crystal & system & theory & remark & result \\
\hline
aminated monoclinic HfO$_{2}$(001) with surface densities of 3.8 bridging NH$_{2}$/nm² and 3.8 bridging OH/nm² & band of the wag of NH2 bonded to two Hf (mixed with the twist of NH2 bonded to two Hf; one mode per cell) at the reacting site before the step N-H* + SiMe3(NMe2) → N-SiMe3* + HNMe2, simulation cell of 1.1 nm² & DFT (PBEsol) & not checked against measurements; rough, from few k-points & in-plane IR intensity per cell (x + y) 310 km/mol \\
bare Rh(111) & band of the scissor of CH2 bonded to C and Rh (mixed with the antisymmetric deformation of CH3 bonded to C; one mode per cell) at the reacting site after the step ZnEt2 → ZnEt* + Et*, 1.0 nm² cell & rev-vdW-DF2 & not checked against measurements; the product may have lower forms & out-of-plane IR intensity per cell 1.8 km/mol \\
α-cristobalite SiO$_{2}$(101) surface with 4.9 single silanol groups per nm² & band of the Si-O stretch of OH bonded to La and Si (one mode per cell) at the reacting site after the step La-O-H* + Hf(NMe2)4 → La-O-Hf(NMe2)3* + HNMe2 (earlier: LaCp3 binds at O-H and loses Cp as CpH, then H2O replaces the grafted group's Cp with OH, releasing CpH (twice)), simulation cell of 1.6 nm² & rev-vdW-DF2 & not checked against measurements; other bonds also changed, which the equation doesn't show; the product may have lower forms & out-of-plane IR intensity per cell 16 km/mol \\
(2×1)-reconstructed Ge(100) surface with each dimer atom capped by a single H & band of the symmetric C-H stretch of CH3 bonded to N (mixed with the C-H stretch of CH2 bonded to C and N; the higher in wavenumber of 2 such; one mode per cell) at the reacting site after the step Ge-H* + Hf(NEtMe)4 → Ge-Hf(NEtMe)3* + HNEtMe, simulation cell of 1.3 nm² & DFT (PBEsol) & not checked against measurements; the product may have lower forms & out-of-plane IR intensity per cell 0.3 km/mol \\
OH–Si(111) with one OH on every atop site & band of the torsion of OH bonded to Si (the higher in wavenumber of 2 such; one mode per cell) at the reacting site after the step O-H* + MoO2Cl2 → O-MoO2Cl* + HCl, simulation cell of 1.2 nm² & rev-vdW-DF2 & not checked against measurements; an idealized termination; the product may have lower forms & out-of-plane IR intensity per cell 0.0 km/mol \\
surface-hydroxylated α-Al$_{2}$O$_{3}$(0001) with bridge-bonded OH at an areal density of 15.3 nm⁻² & band of the rock of CH3 bonded to Si (mixed with the antisymmetric Si-C stretch of CH3 bonded to Si; the 3rd highest in wavenumber of 3 such; 2 modes per cell) at the reacting site before the step O-SiMe3* + Al2Me6 → O-Al2Me5* + SiMe4 (earlier: SiMe3(NMe2) binds at O-H and loses NMe2 as HNMe2), simulation cell of 1.4 nm² & rev-vdW-DF2 & not checked against measurements & out-of-plane IR intensity per cell 14 km/mol \\
β-Si$_{3}$N$_{4}$(0001) with NH$_{2}$ and NH coverages of 6.0 and 6.0 nm⁻² & band of the Si-N stretch of NH2 bonded to Si (2 modes per cell) at the reacting site before the step N-H* + SiH3(NiPr2) → N-SiH3* + HNiPr2, simulation cell of 1.5 nm² & r²SCAN+rVV10 & not checked against measurements & out-of-plane IR intensity per cell 42 km/mol \\
amorphous InGaZnO$_{4}$ surface carrying 6.9 × 10¹⁴ OH/cm² & band of the bend of OH bonded to Ga and Mo (one mode per cell) at the reacting site before the step O-H* + O-MoO2Cl* → (O)2MoO2* + HCl (earlier: MoO2Cl2 binds at O-H and loses Cl as HCl), simulation cell of 1.2 nm² & DFT (PBEsol) & not checked against measurements; one small patch, and a learned potential made the glass; rough, from few k-points & in-plane IR intensity per cell (x + y) 200 km/mol \\
bare Cu(100) & band of the rock of CH3 bonded to N (mixed with the antisymmetric N-C stretch of CH3 bonded to N; the 4th highest in wavenumber of 4 such; one mode per cell) at the reacting site after the step SiMe3(NMe2) → SiMe3* + NMe2*, 1.0 nm² cell & rev-vdW-DF2 & not checked against measurements; the product may have lower forms & out-of-plane IR intensity per cell 0.0 km/mol \\
clean Pt(111) & band of the Ru-O stretch of O bonded to Ru (one mode per cell) at the reacting site after the step RuO4 → RuO3* + O*, simulation cell of 1.1 nm² & DFT (PBEsol) & not checked against measurements; the product may have lower forms & out-of-plane IR intensity per cell 65 km/mol \\
bare Mo(110) & band of the umbrella of CH3 bonded to three Mo (one mode per cell) at the reacting site after the step AlMe3 → AlMe2* + Me*, 1.1 nm² cell & r²SCAN+rVV10 & not checked against measurements; the product may have lower forms & out-of-plane IR intensity per cell 12 km/mol \\
bare Ir(111) & band of the skeletal bend at B bonded to two F and Ir (mixed with the Ir-F stretch of F bonded to Ir; the lower in wavenumber of 2 such; one mode per cell) at the reacting site before the step F* + BF2* → BF3 (earlier: BF3 dissociates at its bond to F), 1.0 nm² cell & rev-vdW-DF2 & not checked against measurements & out-of-plane IR intensity per cell 2.0 km/mol \\
hydroxylated hexagonal La$_{2}$O$_{3}$(0001) with 10.0 × 10¹⁴ OH per cm² & band of the O-H stretch of hydrogen-bonded OH bonded to Hf and two La (one mode per cell) at the reacting site before the step O-HfCl3* + H2O → O-HfCl2(OH)* + HCl (earlier: HfCl4 binds at O-H and loses Cl as HCl), simulation cell of 1.2 nm² & DFT (PBEsol) & not checked against measurements; one of several forms of this termination; rough, from few k-points & in-plane IR intensity per cell (x + y) 2300 km/mol \\
Ru(0001), with a quarter layer of O in hcp hollows (2×2) & band of the C-H stretch of CH bonded to two C and Pt (the lower in wavenumber of 2 such; one mode per cell) at the reacting site after the step Pt(MeCp)Me3 → Pt(MeCp)Me2* + Me*, 1.0 nm² cell & DFT (PBEsol) & not checked against measurements; the product may have lower forms & out-of-plane IR intensity per cell 0.3 km/mol \\
hydroxylated monoclinic ZrO2(001), with 7.5 bridging OH per nm² & band of the rock of CH3 bonded to Si (mixed with the antisymmetric Si-C stretch of CH3 bonded to Si; the 2nd highest in wavenumber of 3 such; 2 modes per cell) at the reacting site after the step O-H* + SiMe3(NMe2) → O-SiMe3* + HNMe2, 1.1 nm² cell & r²SCAN+rVV10 & not checked against measurements; the product may have lower forms & out-of-plane IR intensity per cell 3.5 km/mol \\
dimerized 2×1 (100) surface of Si$_{0.5}$Ge$_{0.5}$ with one hydrogen atom chemisorbed on each dimer atom & band of the antisymmetric Hf-N stretch of N bonded to two C and Hf (mixed with the rock of CH3 bonded to C; one mode per cell) at the reacting site after the step Si-H* + Hf(NEtMe)4 → Si-Hf(NEtMe)3* + HNEtMe, simulation cell of 1.2 nm² & rev-vdW-DF2 & not checked against measurements; one random arrangement of the alloy; the product may have lower forms & out-of-plane IR intensity per cell 0.0 km/mol \\